Simulation summary

When Sc2CoIn intermetallic (space group Fm-3m) is calculated with r2SCAN meta-GGA, the density is 5.63 g/cm³, the energy above competing phases is 85 meV/atom, the cohesive energy is 4.18 eV/atom and the states at Fermi level is 0.36 per eV per atom.
When Cs2Te (Pnma) is measured, the density is 4.3 g/cm³ (pycnometric). We ran r2SCAN+rVV10 on the cesium telluride Cs2Te (space group Pnma) and found that its density is 4.48 g/cm³, its energy above competing phases is -164 meV/atom and its cohesive energy is 2.61 eV/atom.
We ran r2SCAN meta-GGA on the cesium platinum germanide CsPtGe (space group Cmce) and found that its density is 6.74 g/cm³, its energy above competing phases is -28 meV/atom, its cohesive energy is 3.88 eV/atom and its states at Fermi level is 0.27 per eV per atom.
When sulvanite-type VCu3Te4 is calculated with r2SCAN meta-GGA, the density is 6.06 g/cm³ and the cohesive energy is 3.48 eV/atom.
We ran r2SCAN meta-GGA on AlSr2O3Br (space group P21/c) and found that its density is 4.01 g/cm³, its energy above competing phases is 46 meV/atom and its cohesive energy is 5.46 eV/atom.
We ran r2SCAN meta-GGA on Ta2Nb4C5 (space group C2/m) and found that its density is 9.86 g/cm³, its energy above competing phases is -8 meV/atom, its cohesive energy is 7.96 eV/atom and its states at Fermi level is 0.35 per eV per atom.
We ran r2SCAN+rVV10 on CdSn2Te3 (space group P-3m1) and found that its density is 6.69 g/cm³, its energy above competing phases is 42 meV/atom, its cohesive energy is 2.95 eV/atom and its states at Fermi level is 0.05 per eV per atom.
When the hafnium tantalum carbide Hf7TaC8 (space group Fm-3m) is calculated with r2SCAN meta-GGA, the density is 12.90 g/cm³, the energy above competing phases is -1 meV/atom, the cohesive energy is 8.15 eV/atom and the states at Fermi level is 0.14 per eV per atom.